First-principles data

- ordered Mg0.2Cd0.8S (I-4m2, No. 119), I_S defect (site 2 of 3), 1 out of 15: AM05 calculated largest eigenvalue gap in the neighborhood of the Fermi level 1.345 eV, calculated ε(lowest unoccupied) − ε(highest occupied) 0.000 eV